First-principles data

With DFT-PBEsol, we obtain for S substituting for O (5-fold site) in Sr2CrNbO6 (space group C2/m) (1 in 18) (remark: not the ground state) a total spin magnetic moment of the cell of 9 Bohr magnetons and a maximum site-projected spin moment of 2.374 Bohr magnetons.
With DFT-HSE06, we obtain for LaCuGa (10-10) (space group P-62m) (t_film = 18.2 Å) a D(E) averaged from about 0.2 eV below to about 0.2 eV above EF of 0.584 states/eV per atom.